Simulation summary

According to r²SCAN on HSE06 geometries, La on the Hf site in ferroelectric orthorhombic HfO2 (charge +2, spin 3/2, about C1 symmetry, nucleus: O with 2 Hf at 2.01 to 2.12 Å, 1 O at 2.29 Å and 1 La at 2.48 Å, 2.29 Å from the atom with the most spin) (remark: a lower, rearranged state exists; the ground state is unsure; the defect's images may have set the spin's place; the electron may be partly the host's own) has a quadrupole coupling eQVzz/h of ¹⁷O of -5.55 MHz and a net spin on the atom (in its Voronoi cell) of 0.359 electrons. At the r²SCAN+rVV10 level, zinc cluster containing 5 atoms on alpha-cristobalite SiO2(101), single silanol density 4.9 per nm² (lowest-energy flat-lying configuration) (remark: the flat form isn't level) shows a shortest Zn-Zn distance within the cluster of 2.62 Å, a shortest distance to a surface H atom of 2.70 Å, a net Bader charge on the cluster of 0.15 e, a net Hirshfeld spin moment on the cluster of 0.0 μB and an adhesion energy against the free cluster frozen in this shape (positive if bound) of 0.79 eV.